Computed values

Within DFT-PBE, Pb3W2O9 [No. 167] is found to have a hole conductivity effective mass (directional harmonic mean) of 0.845 mₑ. Within MACE-MPA-0 (machine-learned potential), Pb2HfNbO6 [P4/mmm] (remark: without LO-TO splitting) is found to have a highest phonon wavenumber at q = 0 (without LO–TO splitting) of 628 cm-1. TiPdSi2 [No. 26] (-2% biaxial strain in the (010) plane) was studied in PET-MAD-S 1.6 (machine-learned potential), where its strain-induced change in total energy equals 5.205 meV atom⁻¹ and its mean in-plane normal stress in the tension-positive convention equals -3.082 GPa. Within DFT-PBEsol, Nb6AlSb [Pm-3] (+0.5% uniaxial strain along [111]) is found to have a volume per atom of 17.9 Å^3/atom.